Calculated properties

Compound & Space group & Case & Functional & Remark & Result \\
\hline
Co$_{2}$RuSi$_{2}$ & R3m, No. 160 & at the lattice parameters of Co$_{2}$NiSi$_{2}$ & HSE06 & - & magnetic moment 0.4 μ_B/atom \\
ScSeCl & Pmmn, No. 59 & - & rev-vdW-DF2 & doubtful & electron effective mass 1.68 m₀ \\
L12 FePd$_{3}$ & - & -1.6% [110] uniaxial strain & MEAM (force field) & - & average volume per atom 14 Å³/atom \\
W3TaS2Se4Te2 & P3m1 & - & rev-vdW-DF2 & - & E$_{f}$ -0.6 eV atom⁻¹ \\
SmAlH$_{6}$ & R$\bar{3}$m, No. 166 & - & GGA-PBEsol & - & E$_{f}$ -0.3 eV atom⁻¹ \\
K$_{3}$Rb$_{3}$H$_{4}$Cl$_{2}$ & C2, No. 5 & - & HISS & - & average volume per atom 28 Å³/atom \\
YTaIr$_{2}$Sb$_{2}$ & Pmn2$_{1}$, No. 31 & - & r²SCAN & - & electron effective mass 0.71 m₀ \\
Hg$_{3}$Zn$_{3}$Se$_{4}$Te$_{2}$ & Cm, No. 8 & -1.6% (100) biaxial strain & PET-MAD-S 1.6+D3(BJ) (machine-learned potential) & - & average volume per atom 27 Å³/atom \\
Cr$_{4}$TiC$_{5}$ & R$\bar{3}$m, No. 166 & - & r²SCAN & - & D$_{calc}$ 5.786 g/cm^3; mean nearest-neighbor separation 2.067 Å; unit cell dimension a 2.963 Å; length of lattice vector c 35.77 Å; mean Cr-site bond distance (CN = 6) 2.073 Å \\
As$_{8}$Te$_{3}$ & R$\bar{3}$m, No. 166 & - & r²SCAN+D3(BJ) & - & calculated electronic band gap 0.0 eV \\
LiCa$_{2}$AgCl$_{6}$ & R3, No. 146 & pressure: 2 GPa & N12 & doubtful & harmonic mean of the directional hole effective masses 3.503 m₀ \\
Sr$_{4}$Ni$_{3}$Sb & Pmm2, No. 25 & - & PBEsol+DMFT & - & maximum dynamically screened moment of a d shell in the paramagnetic state 0.122 μB; largest instantaneous d-shell magnetic moment 0.926 μB; ratio of the quasiparticle effective mass to the band mass 1.367 \\